## gaseous MoCl⁺, quintet, cation of: molybdenum monochloride
ωB97X-D3(BJ) results
zero-point energy E_ZP: 0.029 eV
harmonic vibrational frequency: 466 cm^-1

## gaseous Al2Me6⁺, doublet, cation of: trimethylaluminium dimer
ωB97X-D3(BJ) results
zero-point energy E_ZP: 5.869 eV

## gaseous SiHClBr2⁻, doublet, anion of: dibromochlorosilane
ωB97X-D3(BJ) results
zero-point energy E_ZP: 0.315 eV
lowest harmonic wavenumber ν̃_min: 81 cm^-1
highest harmonic frequency: 2193 cm^-1

## gaseous ZnEt2(NHMe2), name: (dimethylamine)diethylzinc
ωB97X-D3(BJ) results
zero-point energy E_ZP: 6.109 eV

## gaseous SnH2(vinyl)⁺, singlet, cation of: dihydrido(vinyl)tin
ωB97X-D3(BJ) results
zero-point energy E_ZP: 1.516 eV
lowest harmonic wavenumber ν̃_min: 191 cm^-1
highest harmonic frequency: 3243 cm^-1

## gaseous CI2, name: diiodomethylene
ωB97X-D3(BJ) results
zero-point energy E_ZP: 0.082 eV

## gaseous ReCl2⁺, quintet, cation of: rhenium dichloride
ωB97X-D3(BJ) results
zero-point energy E_ZP: 0.065 eV

## gaseous WH5, name: tungsten pentahydride
ωB97X-D3(BJ) results
zero-point energy E_ZP: 0.953 eV
lowest harmonic wavenumber ν̃_min: 281 cm^-1
highest harmonic frequency: 2112 cm^-1

## gaseous LuS⁻, singlet, anion of: lutetium monosulfide
ωB97X-D3(BJ) results
zero-point energy E_ZP: 0.027 eV
harmonic vibrational frequency: 434 cm^-1

## gaseous BMe(OtBu), name: (tert-butoxo)(methyl)boron
ωB97X-D3(BJ) results
zero-point energy E_ZP: 4.521 eV

## gaseous Ga(NMe2)3⁺, doublet, cation of: tris(dimethylamido)gallium
ωB97X-D3(BJ) results
zero-point energy E_ZP: 6.718 eV

## gaseous GeHCl2⁺, singlet, cation of: dichlorogermyl radical
ωB97X-D3(BJ) results
zero-point energy E_ZP: 0.290 eV

## gaseous Mn(OH)2⁺, quintet, cation of: dihydroxomanganese
ωB97X-D3(BJ) results
zero-point energy E_ZP: 0.693 eV
lowest harmonic wavenumber ν̃_min: 156 cm^-1
highest harmonic frequency: 3839 cm^-1

## gaseous Si(OH)(OMe)2⁻, singlet, anion of: hydroxodimethoxosilicon
ωB97X-D3(BJ) results
zero-point energy E_ZP: 2.655 eV

## gaseous SeH(SiMe3)⁻, doublet, in loosely held pieces, anion of: hydrido(trimethylsilyl)selenium
ωB97X-D3(BJ) results
remark: the ion is at best metastable
zero-point energy E_ZP: 3.110 eV

## gaseous WH2Cl4⁻, doublet, anion of: tetrachlorodihydridotungsten
ωB97X-D3(BJ) results
zero-point energy E_ZP: 0.554 eV
lowest harmonic wavenumber ν̃_min: 81 cm^-1
highest harmonic frequency: 2134 cm^-1